Simulation summary

| compound | space group | system | method | remark | result |
|---|---|---|---|---|---|
| CBr4 | I-42m | at 1 GPa | SCAN+rVV10 | - | hole conductivity effective mass (directional harmonic mean) 1.232 m_e |
| germanium ditelluride (GeTe₂) | P2₁/c, monoclinic | - | HSE06+D3(BJ) | - | calculated E_g (direct) 0.949 eV |
| ZnRh₂Se₄ | C2/m, monoclinic | - | r2SCAN meta-GGA | - | formation energy per atom -0.49 eV/atom |
| Ag₂Mn₂TiSe₆ | P-31m, trigonal | - | MACE-MPA-0 (machine-learned potential) | - | arithmetic mean of the Voigt and Reuss shear moduli 8.01 GPa; E_VRH 22.88 GPa; second-order elastic constant C11 75.54 GPa; second-order elastic constant C12 46.77 GPa; second-order elastic constant C13 46.17 GPa; second-order elastic constant C33 56.28 GPa |
| Sr₄CoNi₃Ga₈ | Cm, monoclinic | - | r2SCAN meta-GGA | - | density of states N(E) averaged over approximately E_F ± 0.4 eV 0.531 states/eV per atom |
| Nb4Co3Ni3Ga2 | Pm | - | DFT (PBEsol) | - | density of states N(E) averaged over approximately E_F ± 0.4 eV 1.148 states/eV per atom |
| GaAl₆NAs₆ | Cm, monoclinic | uniaxially strained by +2.4% along [100] | r2SCAN meta-GGA | - | a 17.12 Å; b-axis lattice constant 3.861 Å; c-axis lattice parameter 9.497 Å; calculated density 3.976 g/cm³; average nearest-neighbor distance ⟨d_NN⟩ 2.305 Å; shortest center-to-vertex distance in the N coordination polyhedron 1.929 Å |
| Sr₂TeSe₂ | I4/mmm, tetragonal | at 3 GPa | M08-HX | - | calculated energy band gap 3.93 eV |
| Pb₃Be₂S₅ | C2/m, monoclinic | - | HSE06 hybrid DFT | - | formation energy per atom -0.48 eV/atom |
| Pt₄GeTe₅ | R-3m, rhombohedral | - | DFT (PBEsol) | - | mean atomic volume 21.5 Å³ per atom |
| C₂H₆Cl₅SeTa | Cmc2₁, orthorhombic | at 2 GPa | SevenNet-0+D3(BJ) (machine-learned potential) | - | mean atomic volume 15.2 Å³ per atom |
| Si₂GeSn | Pmm2, orthorhombic | biaxially strained by +3% in the (001) plane | DFT (PBEsol) | without LO-TO splitting | maximum zone-center phonon frequency (no LO-TO splitting) 419 cm-1 |
| Be₂Sn₂P₃Sb | C2, monoclinic | - | r2SCAN meta-GGA | - | electron band mass 0.34 m_e |
| Ca₃FeNb₂O₉ | P-3m1, trigonal | at 3 GPa | HSE06 hybrid DFT | - | calculated energy band gap 0.00 eV |
| LaAu₇O₁₂ | Im-3, cubic | - | revTPSS | - | calculated energy band gap 0.00 eV |
| Sr₄ZnCdPb₄O₂S₁₂ | P-4, tetragonal | - | DFT (PBEsol) | doubtful | mean high-frequency relative permittivity 7.074; direction-averaged n(0) 2.660 |
| Na₂LaRuO₆ | Fm-3m, cubic | - | DFT (PBEsol) | without LO-TO splitting | maximum zone-center phonon frequency (no LO-TO splitting) 814 cm-1 |
| BaHfNb₂O₈ | P-3m1, trigonal | - | DFT (PBEsol) | doubtful | hole conductivity effective mass (directional harmonic mean) 2.988 m_e |
| Fe₂InO | I4₁/amd, tetragonal | - | DFT (PBEsol) | not the ground state | density of states N(E) averaged over approximately E_F ± 0.2 eV 1.113 states/eV per atom; maximum local spin moment 2.122 Bohr magnetons |
| Mg4CuO5 | Immm | - | MACE-MPA-0 (machine-learned potential) | - | mean atomic volume 9.7 Å³ per atom |
| Mg₂RuFeO₆ | R3, rhombohedral | R3 ordered phase, 23% dissimilar pairs | r2SCAN meta-GGA | doubtful: the cells may be in different spin or electronic states, so their differences needn't come from the stated change | energy measured from that of the R3 ordering with an unlike-pair fraction of 100% -87.38 meV atom⁻¹ |
| IrNi₁₁ | P-62m, hexagonal | - | SevenNet-l3i5 (machine-learned potential) | - | formation energy per atom 0.00 eV/atom |
| Pt₃PdIn₂ | P4/mmm, tetragonal | - | MN12-SX | - | density of states N(E) averaged over approximately E_F ± 0.2 eV 0.344 states/eV per atom |
| Cs₂Rb₂AuBr₂Cl | P2/m, monoclinic | - | r2SCAN meta-GGA | doubtful | electron band mass 0.67 m_e |